Computed values

At the r2SCAN level, NaInSnO₄ (#26) shows an E_form of -1.86 eV atom⁻¹.